Computed values

Formula & Space group & Functional & Result \\
\hline
AlGa6AsSb6 & Imm2 & GGA-PBEsol & E_form -0.14 eV per atom \\
Hg3GeS4 & P1 & r2SCAN+D3(BJ) & εs 19.4 \\